Calculated properties

L12 NbRh<sub>3</sub>, dilute Fe solute
functional: DFT (r2SCAN)
enthalpy of dissolution per Fe atom: -0.35 eV
iron solution energy E<sub>sol</sub> at saturation: 0.08 eV
V(cell with one Fe solute) − V(pristine cell): -3.2 Å3

Mg7Cd8ZnTe8Se8 in P1
functional: HSEsol
volume per atom: 29.7 Å³/atom

orthorhombic CsNa<sub>2</sub>AuS<sub>2</sub> in Pnnm
functional: r2SCAN+rVV10
formation energy: -1.04 eV/atom

orthorhombic ordered Mg<sub>0.5</sub>Zn<sub>0.5</sub>O in Pna2<sub>1</sub>
functional: r2SCAN+rVV10
volume per atom: 11.7 Å³/atom